[PBE+D3(BJ)] ordered Ga0.6Al0.4As0.6Sb0.4(11-20) surface (R3m, no. 160), film 6.2 angstroms in thickness: electron affinity χ = 4.73 eV
[r2SCAN meta-GGA] Cu2InGaW4O16 (C2): formation energy = -2.02 eV/atom
[GGA-PBEsol] MnNiTi2O6 (R3, no. 146), titanium-site vanadium (site 1 of 2), 1 in every 8 substituted (remark: not the ground state): calculated highest occupied to lowest unoccupied eigenvalue gap = 0.000 eV
[PBE+D3(BJ)] In2PSb (P-4m2), neutral P vacancy, 32-atom cell, from the pure elements (remark: doubtful: it includes the strain energy of another functional's geometry): defect formation enthalpy ΔHf = 1.81 eV
[r2SCAN meta-GGA] ordered Sc0.25In0.25Al0.5N(11-20) surface (P3m1, no. 156), film 8.3 angstroms in thickness (remark: doubtful: it includes the strain energy of another functional's geometry): surface energy σ = 1.57 J/m2
[PBE+rVV10L] AlCu (R-3m), (10-10) surface, 5.6 Å film (remark: doubtful: it includes the strain energy of another functional's geometry): surface energy σ = 1.26 J/m2
[PET-OMat-S (machine-learned potential)] 2H-CaGe2, In(Ge) (site 2 of 2), 1 in every 16 substituted: energy of substitution = 0.51 eV
[GGA-PBE] ε-Ag3Sn (Pmmn), In substituting for Sn, 25% In: DOS within ~0.4 eV of EF = 0.271 states/eV per atom
[GGA-PBE] TiNbAlC (P-6m2): DOS within ~0.2 eV of EF = 0.339 states/eV per atom
[DFT-LDA] ordered BiSbSe0.5Te2.5 (Pm, no. 6), 2D sheet, 1L nanosheet (remark: doubtful): electron affinity χ = 4.77 eV
[GGA-PBE] ordered In0.2Ga0.4Al0.4Sb (Cm, no. 8): unit-cell edge length a = 7.722 Å, lattice constant b = 4.463 Å, c-axis lattice parameter = 18.43 Å
[DFT-LDA] CuPt-ordered In0.5Ga0.5P(11-20) surface (R3m, no. 160), film 4.1 angstroms in thickness (remark: doubtful: it includes the strain energy of another functional's geometry): surface energy σ = 0.67 J/m2
[WC] Ga2NAs (P-4m2), neutral Ga-on-As antisite, 32-atom cell (remark: doubtful: the moment doesn't fit the electron count, so bands are partly filled on this k-mesh): calculated highest occupied to lowest unoccupied eigenvalue gap = 0.000 eV
[DFT-LDA] ordered In0.25Al0.75As0.25Sb0.75 (R3m, no. 160): bulk modulus B0 = 56 GPa
[GGA-PBE] NbWTe4 (Pmn2_1, no. 31), 2D sheet, 1L nanosheet (remark: doubtful: it includes the strain energy of another functional's geometry): formation energy = -0.21 eV/atom
[PET-OMat-S (machine-learned potential)] ordered Si0.625Ge0.375 (P-43m, no. 215): highest Γ-point phonon frequency of the simulation cell = 456.3 1/cm, mixing enthalpy (reference states: Ge and Si, both in space group Fd-3m) = 21.33 meV/atom
[r2SCAN+rVV10] Fe4Co(001) surface (I4/mmm, no. 139), film 7.1 angstroms in thickness: work function Φ = 3.84 eV
[LAK] LaLuAl2O6 (Imm2, no. 44): mean atomic volume = 10.7 Å³/atom
[MACE-MPA-0+D3(BJ) (machine-learned potential)] hexagonal La2O3(0001) surface (P-3m1, no. 164), film 6.0 angstroms in thickness: surface energy σ = 0.94 J/m2
[PBE+D3(BJ)] LiBiSe2 (R-3m), neutral Se-on-Bi antisite, 28-atom cell, from the pure elements (remark: doubtful: it includes the strain energy of another functional's geometry): defect formation enthalpy ΔHf = 2.71 eV
[r2SCAN meta-GGA] NbSiC2 (P6_3mc, no. 186): DOS within ~0.4 eV of EF = 0.387 states/eV per atom
[PET-OMat-S (machine-learned potential)] Ni2AuSn(110) surface (Fm-3m, no. 225), film 4.3 angstroms in thickness: surface energy σ = 1.00 J/m2
[PET-OMat-S (machine-learned potential)] ordered Mg0.5Zn0.5O(11-20) surface (P3m1, no. 156), film 6.5 angstroms in thickness: surface energy σ = 1.12 J/m2
[GGA-PBEsol] monoclinic ZrO2(001) surface, film 5.2 angstroms in thickness: surface energy σ = 1.32 J/m2 [expt.: ZrO2 (monoclinic, P21/c): mean surface energy = 2.9 J/m² (surface enthalpy, hydrated surface, averaged over facets, calorimetry on nanoparticles)]
[r2SCAN+rVV10] Ba2YNbO6 (Fm-3m), (110) surface, 9.0 Å film: E_vac − E_VBM = 5.52 eV
[GGA-PBE] Cd3Hg3S3Te2Se (P31m, no. 157): formation energy = -0.36 eV/atom
[DFT-LDA] ordered In0.5Ga0.5N (P-4m2, no. 115), neutral V(In), 32-atom supercell: total magnetization of the cell = 2.997 μ_B, maximum spin magnetic moment on a single atom = 0.545 μ_B
[r2SCAN meta-GGA] 6R-TaS2 (R3m, no. 160), Br(S) (site 4 of 4), 1 in every 16 substituted: DOS within ~0.4 eV of EF = 0.403 states/eV per atom
[MACE-MPA-0 (machine-learned potential)] Sn5Sb (Cm, no. 8): lowest optical phonon frequency at Γ (imaginary shown as negative) = 28.65 1/cm
[GGA-PBEsol] ScAlO3 (R-3, no. 148), neutral V(Sc), 40-site supercell, all Δμ = 0 relative to the elemental phases (remark: doubtful: it includes the strain energy of another functional's geometry): defect formation enthalpy ΔHf = 12.77 eV
[GGA-PBE] Cd2Zn4S3Te3 (Cm, no. 8), Ga(Cd) (next to 2 S and 2 Te), 1 in every 6 substituted: calculated widest band gap in the vicinity of the Fermi level = 0.464 eV, calculated highest occupied to lowest unoccupied eigenvalue gap = 0.000 eV
[r2SCAN+D3(BJ)-ATM] W2MoN3(010) surface (Cm, no. 8), film 8.6 angstroms in thickness: work function Φ = 4.48 eV